Simulation summary

crystal & space group & system & method & result \\
\hline
NaInS$_{2}$ & R-3m, #166 & (11-20) surface plane, 3.8 Å thick film & MACE-MPA-0 (machine-learned potential) & surface energy 0.28 J/m² \\
Mn4CoNiCu2Sb4 & I-42m & - & DFT-PBE & density of states within about 0.4 eV of the Fermi level 0.317 states/eV per atom; spin polarisation near the Fermi level 37.04 %; largest spin moment on one atom 3.647 μB \\
WVC$_{2}$ & Pmm2, #25 & B-for-C substitution ($\mathrm{B_{C}}$) (next to 4 V and 2 W), 25% B doping & DFT (LDA) & density of states within about 0.4 eV of the Fermi level 0.783 states/eV per atom; net spin moment of the cell 0.002 μB; largest spin moment on one atom 0.001 μB \\
ilmenite-type NaNbO3 & R-3 & - & PET-OMat-S (machine-learned potential) & shear modulus (Hill average) 36.62 GPa; Young's modulus (Hill average) 94.40 GPa; elastic constant C11 182.4 GPa; elastic constant C12 87.90 GPa; elastic constant C13 26.54 GPa; elastic constant C33 91.25 GPa \\